When LiTaO3 (R3c) is measured, a = 5.153, c = 13.78 Å (rhombohedral perovskite). ferroelectric LiTaO3 in R3c was studied in PBE, where its lattice constant a equals 5.191 Å and its lattice constant c equals 13.91 Å. The (010) surface of SiGe in Cm (4.0 Å film, hydrogen-capped) was studied in PBE, where its distance between the film's outermost nuclei other than H equals 1.954 Å and its shortest distance between two atoms other than H equals 2.352 Å. a PtNiGeSi(010) slab in P2₁/m, No. 11 (3.6-Å-thick slab) was studied in PBEsol (remark: doubtful), where its density of states within about 0.2 eV of the Fermi level equals 0.371 states/eV per atom. OsSbSe in P2₁/c, No. 14 was studied in PET-OMat-S (machine-learned potential), where its energy of formation equals -0.18 eV per atom. Ba₅CaN₂Sb₂ in I4/mmm, No. 139 was studied in MACE-MPA-0+D3(BJ) (machine-learned potential), where its bulk modulus equals 35 GPa. A substitutional Zn atom in fcc silver (on 1 of 27 sublattice sites) was studied in PET-OMat-S (machine-learned potential), where its substitution energy equals -0.20 eV. A Hg substitutional on Al in MgAlB₄ in Immm, No. 71 (on 1 of 4 sublattice sites) was studied in LDA (remark: doubtful: it includes the strain energy of another functional's geometry), where its substitution energy equals 3.34 eV. Within LDA, a sheet of SnCuO2 in P4mm (1 layer) is found to have a cleavage energy of 0.41 J/m². The (110) surface of chalcopyrite NaPN2 in I-42d (10.5 Å film) was studied in PBEsol, where its mean distance to the nearest neighbour equals 1.804 Å, its distance between the film's outermost nuclei equals 9.816 Å and its shortest distance between two atoms equals 1.530 Å. Within PBEsol, FeNi₂Ge in P4/mmm, No. 123 (remark: not the ground state) is found to have a density of states within about 0.4 eV of the Fermi level of 0.848 states/eV per atom, a spin polarisation near the Fermi level of -51.86 % and a largest spin moment on one atom of 2.052 μB. Neutral Cu on the Se site (next to 1 Cu and 3 In) in CuIn₅Se₈ in F-43m, No. 216 (28 atoms per supercell) was studied in r²SCAN, where its mean outward shift of the defect site's first shell of neighbours equals 0.021 Å and its largest shift of a host atom equals 0.326 Å. A slab cut parallel to the (111) plane of cobalt (Co) (thickness ≈ 8 Å, Ru substituted for the outermost Co) was studied in PBE, where its work function equals 5.20 eV.